Calculations on the reaction Mg-O-H* + SiMe3(NMe2) → Mg-O-SiMe3* + HNMe2 (next cycle's ligand exchange; following O-H* + MgCp2 → O-Mg(C5H5)* + CpH and then O-Mg(C5H5)* + H2O → O-Mg(OH)* + CpH; the grafted Mg is bonded to two O and one OH of the surface) on α-cristobalite SiO2(101) with 4.9 single silanols per nm² (1.63 nm² cell) with HSE06-D3(BJ)//r2SCAN+rVV10 with a ωB97M-V cluster correction (remark: r2SCAN+rVV10 missed its lab check on barriers; a higher saddle may lie on the way; the reference surface relaxed to a lower form; the saddle covers only part of the step; the starting fragment isn't quite the equation's) yield an activation energy from the adsorbed state of 0.52 eV and a ΔE_TS (vs. separated reactants) of -0.46 eV.